Compound	Space group	Theory	Heat of formation [eV per atom]
CsHf5S12Sc17Se24	P1	r2SCAN+rVV10	-1.9
Sc6Nb2C7	C2	r²SCAN	-0.5
CsSi2Te2Y2	P-3m1	r²SCAN	-1.1
Li8Ti12B32Br	R-3m	r²SCAN	-0.9
Ti6GaC	R-3	r²SCAN	-0.4
FeNb2O6	P42/mnm	r2SCAN+U	-2.7
AgBa4Bi2Cu	P4/mmm	r2SCAN+rVV10	-0.7
C53O	R3m	HSE06	0.2